Simulation summary

Formula; Symmetry; Case; Functional; Remark; Surface energy per unit area [J/m²]
MnIr2Al4; #166; (0001) face, slab thickness = 6.7 Å; r2SCAN; -; 1.83
CsLuTe2; #194; (11-20) face, slab thickness = 11.0 Å; PET-OMat-S (machine-learned potential); -; 0.31
CsSnBi; #186; (10-10) face, slab thickness = 7.9 Å; vdW-DF3-opt1; doubtful: it includes the strain energy of another functional's geometry; 0.49
Co3Ga; #139; (100) face, slab thickness = 3.6 Å; PET-OMat-S (machine-learned potential); -; 1.91
Mg2CdZnO4; #156; (11-20) face, slab thickness = 8.3 Å; SOGGA; doubtful: it includes the strain energy of another functional's geometry; 1.07
Sn3SeTe2; #164; (11-20) face, slab thickness = 4.4 Å; r2SCAN; -; 0.16
Zr4TaN4; #87; (001) face, slab thickness = 6.9 Å; r2SCAN; -; 1.71
Te; #152; (0001) face, slab thickness = 4.0 Å; r2SCAN; -; 0.38
ZrTiAs; I4/mmm; (100) surface, 7.5 Å film; PBEsol; -; 2.09
V4Cr; #166; (10-11) face, slab thickness = 13.8 Å; r2SCAN; -; 3.06
Cs4BeP2; #166; (10-10) face, slab thickness = 5.2 Å; PBEsol; -; 0.23
Ni2AuIn4; #166; (10-11) face, slab thickness = 3.6 Å; LDA; doubtful: it includes the strain energy of another functional's geometry; 1.06
LaRhAsF; P4/nmm; (101) surface, 10.9 Å film; r2SCAN; -; 0.97
Hf5TaRu6; #71; (001) face, slab thickness = 20.3 Å; r2SCAN; -; 2.24
ScV2B6; #191; (10-10) face, slab thickness = 4.5 Å; r2SCAN+D3(BJ)-ATM; -; 4.46
IrNi5; #38; (010) face, slab thickness = 6.4 Å; HSE06; doubtful: it includes the strain energy of another functional's geometry; 1.91
NiCu2Sn4; #12; (001) face, slab thickness = 10.3 Å; TM; doubtful: it includes the strain energy of another functional's geometry; 0.97
WTi3O8; #71; (001) face, slab thickness = 10.0 Å; r2SCAN; -; 0.67
MgLaNO; Pca21; (100) surface, 5.7 Å film; AM05; doubtful: it includes the strain energy of another functional's geometry; 0.75
TiRh2Al3; #123; (110) face, slab thickness = 8.3 Å; r2SCAN; -; 1.96
Rh2Ni3; #71; (001) face, slab thickness = 6.4 Å; PBEsol; -; 2.52
Ba3Zn4Ge2; #12; (010) face, slab thickness = 4.4 Å; HSE06; doubtful: it includes the strain energy of another functional's geometry; 0.62
RbSrSb; #129; (100) face, slab thickness = 5.6 Å; PBEsol; -; 0.33
SrMg2PtSi; I4mm; (100) surface, 6.6 Å film; PET-OMat-S (machine-learned potential); -; 0.92
laurionite-type SrHOI; -; (010) face, slab thickness = 4.2 Å; PBEsol; -; 0.31
Hf2Co3Ge; #194; (10-10) face, slab thickness = 8.6 Å; HSE06; doubtful: it includes the strain energy of another functional's geometry; 2.56
TlHF2; #140; (100) face, slab thickness = 14.6 Å; PBEsol; -; 0.15
MnMoP2; #194; (11-20) face, slab thickness = 8.0 Å; PBEsol; doubtful; 2.39
C54 TiGe2; Fddd; (110) surface, 4.3 Å film; r2SCAN; -; 1.45
La2TaN3O; #71; (100) face, slab thickness = 4.0 Å; r2SCAN; -; 1.07
WIr2Al; #123; (110) face, slab thickness = 4.0 Å; r2SCAN; -; 2.97
LaPdSb2; P4/nmm; (100) surface, 4.5 Å film; HSEsol; doubtful: it includes the strain energy of another functional's geometry; 0.88